{"formula": "[Sb(C2H4NO2)2(OH)(H2O)] in aqueous solution", "case": "distorted pentagonal pyramidal, singlet, ligand bound by 2 amine N and 2 carboxyl O; ligand, in any protonation state: glycinate", "xc": "ωB97M-V/SMD//B3LYP-D4 with no outer waters", "min. WBI, Sb–O(ligand carboxyl)": 0.25, "largest Wiberg bond index between Sb and a carboxyl O of the ligand": 0.29, "minimum Wiberg bond index between Sb and the ligand's amino N": 0.37, "maximum Sb–N_amine Wiberg bond order to the ligand": 0.40, "Sb–OH Wiberg bond index": 0.71, "Sb–O(water) Wiberg bond order": 0.13}